crystal, symmetry, system, functional, remark, result
Q³ α-cristobalite SiO2(101) surface (4.9 SiOH nm⁻²), -, "band of the rock of CH2 bonded to two C (mixed with the rock of CH3 bonded to C; one mode per cell) at the reacting site before the step O-Ru(EtCp)* + N2H4 → O-Ru(NHNH2)* + EtCpH (earlier: Ru(EtCp)(dmpd) binds at O-H and loses dmpd as Hdmpd; dmpd = 2,4-dimethylpentadienyl), cell area 1.6 nm²", PBEsol, such values missed their lab check in r2SCAN+rVV10; another conformer than in r2SCAN+rVV10, ω_harm 756 cm^-1
o-hafnium oxide, Pca21, "complex formed by an interstitial H atom and N substituting for O, charge +2, at a 3-fold site of O, C1 symmetry, local vibrational mode: the 3rd highest of 4, a bend or wag of H across its bond to N", HSE06 at r2SCAN's lattice, -, harmonic vibrational wavenumber 911 cm^-1
adsorbate-free β-Si3N4(0001) surface, -, "band of the umbrella of CH3 bonded to N (mixed with the antisymmetric deformation of CH3 bonded to N; one mode per cell) at the reacting site after the step SiMe3(NMe2) → SiMe3* + NMe2*, cell area 1.5 nm²", PBEsol, such values missed their lab check in r2SCAN+rVV10; the product may have lower forms, ω_harm 1400 cm^-1